Formula & Symmetry & System & Theory & Formation energy E_f [eV] \\
\hline
Cu3Ta & No. 123 & neutral Cu-site vacancy (8-fold site), 32-atom cell, Cu-rich & r²SCAN & 1.04 \\
CdPb4STe4 & No. 2 & neutral Pb-site vacancy (next to 3 S and 3 Te), 30-atom cell, from the pure elements & PET-OMat-S (machine-learned potential) & 1.49 \\